First-principles data

With optB88-vdW//rev-vdW-DF2, we obtain for the loss of one H atom from adsorbed CH$_{2}$C(O)CHCHC(CC)CC to the Ru(10-11) surface, leaving CH$_{2}$C(O)CHCC(CC)CC* and H* (remark: the same calculation in rev-vdW-DF2 missed its lab check) an activation energy (E$_{a}$) relative to the adsorbed reactant state of 0.94 eV. Calculations on CH$_{3}$F(a) → CH$_{3}$(a) + F(a) on the Si-terminated (110) face of Mo$_{3}$Si with rev-vdW-DF2 (remark: this method missed its lab check; a structure isn't fully relaxed) yield an activation energy (E$_{a}$) relative to the adsorbed reactant state of 0.86 eV and a transition-state energy referenced to the vapor-phase reactant of 0.56 eV. Calculations on the reaction WO2(C2H5)Cl* → WO2(C2H4)Cl* + H* on W(110) with RPBE//rev-vdW-DF2 yield an activation energy (E$_{a}$) relative to the adsorbed reactant state of 1.56 eV. With r²SCAN+rVV10//rev-vdW-DF2, we obtain for H loss from cyclo[CH(O)CHCHCHCHCH]* to the surface, giving cyclo[CCHCHCH(O)CHCH]* + H*, on Mo(110) (remark: the same calculation in rev-vdW-DF2 missed its lab check) an activation energy (E$_{a}$) relative to the adsorbed reactant state of 1.10 eV. Calculations on the loss of one H atom from adsorbed CCHCHCHC to the Ni(111) surface, leaving CCHCCHC* and H* with RPBE//rev-vdW-DF2 yield an activation energy (E$_{a}$) relative to the adsorbed reactant state of 1.68 eV. With rev-vdW-DF2, we obtain for SiBrN(CH$_{3}$)$_{2}$(ads) → SiN(CH$_{3}$)$_{2}$(ads) + Br(ads) on Si-terminated tetragonal MoSi$_{2}$(112) (remark: this method missed its lab check) an activation energy (E$_{a}$) relative to the adsorbed reactant state of 0.27 eV. With r²SCAN+rVV10//rev-vdW-DF2, we obtain for the reaction CHCC* → CH* + C2* on Si-terminated CoSi2(111) (remark: the same calculation in rev-vdW-DF2 missed its lab check) an activation energy (E$_{a}$) relative to the adsorbed reactant state of 1.46 eV. Calculations on the SiF$_{2}$I* → SiF$_{2}$* + I* step on the Si-terminated RhSi(011) slab (MnP prototype, axes b < a < c) with RPBE//rev-vdW-DF2 (remark: the saddle has no imaginary mode on a rigid slab) yield an activation energy (E$_{a}$) relative to the adsorbed reactant state of 0.01 eV. Calculations on CH$_{4}$(a) → CH$_{3}$(a) + H(a) on HfN(100)-Hf/N with rev-vdW-DF2 (remark: this method missed its lab check; the program warned about an electronic state) yield an activation energy (E$_{a}$) relative to the adsorbed reactant state of 1.32 eV. Calculations on Ti(NH$_{2}$)(HF)F$_{2}$(ads) → Ti(NH$_{2}$)F$_{2}$(ads) + HF(ads) on mixed-terminated (N/Ti) TiN(100) with optB88-vdW//rev-vdW-DF2 (remark: the same calculation in rev-vdW-DF2 missed its lab check; freeing the products takes more than this barrier; a reactant or product has no intact minimum) yield an activation energy (E$_{a}$) relative to the adsorbed reactant state of 0.30 eV. With rev-vdW-DF2, we obtain for AlHF(a) → AlF(a) + H(a) on CoAl(110)-Al/Co (remark: this method missed its lab check) an activation energy (E$_{a}$) relative to the adsorbed reactant state of 0.01 eV. Calculations on the reaction Mo(HN(CH3)2)N* → MoN* + HN(CH3)2* on Mo/N-terminated β-Mo2N(001) with optB88-vdW//rev-vdW-DF2 (remark: the same calculation in rev-vdW-DF2 missed its lab check; the program warned about an electronic state) yield an activation energy (E$_{a}$) relative to the adsorbed reactant state of 1.12 eV. Calculations on the loss of one H atom from adsorbed SiHF$_{3}$ to the Ir(111) surface, leaving SiF$_{3}$* and H* with RPBE//rev-vdW-DF2 (remark: the path may rise further; it probably has a faster way to split; only an estimate, as no saddle converged; the reactant is unbound in this method, so this means little; the top lies below the separated reactants or products) yield an activation energy (E$_{a}$) relative to the adsorbed reactant state of -0.01 eV. With r²SCAN+rVV10//rev-vdW-DF2, we obtain for AlFI(a) → AlF(a) + I(a) on IrAl(110)-Al/Ir (remark: the same calculation in rev-vdW-DF2 missed its lab check; DFT didn't follow the whole path) an activation energy (E$_{a}$) relative to the adsorbed reactant state of 0.09 eV. With optB88-vdW//rev-vdW-DF2, we obtain for the fragmentation of surface-bound SiHCH$_{3}$ into CH$_{3}$ and SiH adsorbates on ZrSi$_{2}$(021) (Si as the terminating layer, unit cell edges c < a < b) (remark: the same calculation in rev-vdW-DF2 missed its lab check) an activation energy (E$_{a}$) relative to the adsorbed reactant state of 1.49 eV. Calculations on the reaction CH3C(O)CHC(CH2)O* → CH3CCHC(CH2)O* + O* on Ni/Si-terminated NiSi(111) with r²SCAN+rVV10//rev-vdW-DF2 (remark: the same calculation in rev-vdW-DF2 missed its lab check; the barrier may be far too high, as the path may not begin at the reactant's lowest pose) yield an activation energy (E$_{a}$) relative to the adsorbed reactant state of 0.78 eV. With optB88-vdW//rev-vdW-DF2, we obtain for the reaction RhH(PF3)* → Rh(PF3)* + H* on Al/Rh-terminated RhAl(110) (remark: the same calculation in rev-vdW-DF2 missed its lab check) an activation energy (E$_{a}$) relative to the adsorbed reactant state of 0.30 eV. Calculations on the reaction Rh(acac)(CO)2* → Rh(CH3C(O)CHC(CH2)O)(CO)2* + H* on Rh(111) precovered with 5.7 NH per nm² (1.57 nm² cell, acac: acetylacetonate) with r²SCAN+rVV10//rev-vdW-DF2 (remark: the same calculation in rev-vdW-DF2 missed its lab check on clean surfaces' barriers; the barrier may be too high, as the path starts above the reactants' lowest state; the slab's lower magnetic state isn't used) yield an activation energy (E$_{a}$) relative to the adsorbed reactant state of 0.53 eV, a transition-state energy referenced to the vapor-phase reactant of -2.41 eV and a transition-state destabilization relative to the clean surface, both energies referenced to the gas (positive = less stable) of 1.21 eV. Calculations on the reaction Ru(acac)* → Ru(CH3C(O)CC(CH3)O)* + H* on Al-terminated RuAl(100) (acac: acetylacetonate) with RPBE//rev-vdW-DF2 (remark: the barrier may be too low, as DFT didn't follow the whole path) yield an activation energy (E$_{a}$) relative to the adsorbed reactant state of 1.36 eV. Calculations on the dissociation of adsorbed AlCl2I into adsorbed AlClI and Cl on the Al/Sc-terminated Al3Sc(111) surface with rev-vdW-DF2 (remark: this method missed its lab check) yield an activation energy (E$_{a}$) relative to the adsorbed reactant state of 0.30 eV and a transition-state energy referenced to the vapor-phase reactant of -1.88 eV. Calculations on the surface reaction AlCl* ⟶ Al* + Cl* on the Al/Ni-terminated NiAl(110) slab with rev-vdW-DF2 (remark: this method missed its lab check; the saddle has no imaginary mode on a rigid slab) yield an activation energy (E$_{a}$) relative to the adsorbed reactant state of 1.11 eV and a transition-state energy referenced to the vapor-phase reactant of -1.22 eV. Calculations on ligand dissociation (Al(N(CH$_{3}$)$_{2}$)3I* → Al(N(CH$_{3}$)$_{2}$)2I* + N(CH$_{3}$)$_{2}$*) on the Al termination of Al$_{3}$Ti(110) with rev-vdW-DF2 (remark: this method missed its lab check) yield an activation energy (E$_{a}$) relative to the adsorbed reactant state of 0.42 eV. With rev-vdW-DF2, we obtain for CH$_{2}$* dissociation to CH* + H* on Si-terminated IrSi(011) (cell axes ordered b < a < c) (remark: this method missed its lab check) an activation energy (E$_{a}$) relative to the adsorbed reactant state of 1.20 eV. Calculations on the decomposition of adsorbed C$_{2}$H$_{4}$ to adsorbed CH$_{2}$CH and adsorbed H on the nitrogen-terminated (10-11) face of ε-TaN with RPBE//rev-vdW-DF2 yield an activation energy (E$_{a}$) relative to the adsorbed reactant state of 0.75 eV and a transition-state energy referenced to the vapor-phase reactant of -0.55 eV.